DFT results

PdTa$_{4}$V$_{4}$ (space group Cm) | vdW-DF2 (remark: doubtful: it includes the strain energy of another functional's geometry) | Ta$_{8}$Pd–V$_{8}$Pd mixing energy (I4/mmm endmembers as reference): 24.46 meV per atom